Calculated properties

1. W5Mo [No. 65], (001) slab: r2SCAN+rVV10 surface energy σ 3.67 J/m^2
2. PbAs2Te4 [No. 12], (101) slab: r2SCAN+rVV10 surface energy σ 0.27 J/m^2
3. GeSi3C4 [No. 121], (112) slab: r2SCAN (remark: may be polar) surface energy σ 3.36 J/m^2
4. OF [No. 15], (11-1) slab: r2SCAN+rVV10 surface energy σ 0.13 J/m^2
5. Tb5Fe12As7 [No. 123], (001) slab: r2SCAN surface energy σ 0.65 J/m^2
6. CsTlZnSiTe4 [No. 15], (021) slab: r2SCAN surface energy σ 0.08 J/m^2
7. MgFe2As2 [No. 13], (001) slab: r2SCAN surface energy σ 0.70 J/m^2
8. GdFePd6 [Fm-3m], (100) surface: r2SCAN surface energy σ 1.61 J/m^2
9. ZnPd3Se4 [No. 218], (111) slab: r2SCAN surface energy σ 0.76 J/m^2
10. AgInS2 [P-4m2], (001) surface: r2SCAN+rVV10 (remark: may be polar) surface energy σ 1.23 J/m^2
11. MgAlIrS4 [No. 74], (013) slab: r2SCAN (remark: may be polar) surface energy σ 0.98 J/m^2
12. ScMgAl2 [P4/mmm], (101) surface: r2SCAN surface energy σ 1.48 J/m^2
13. CsMg2BiSe [Cmcm], (010) surface: r2SCAN+rVV10 (remark: may be polar) surface energy σ 0.70 J/m^2
14. Mg3H4O [No. 63], (021) slab: r2SCAN+rVV10 surface energy σ 0.67 J/m^2
15. K5MnZrNbO5F6 [No. 113], (210) slab: r2SCAN+U+rVV10 surface energy σ 0.82 J/m^2
16. Lu5Pb3Ge [No. 12], (131) slab: r2SCAN surface energy σ 1.14 J/m^2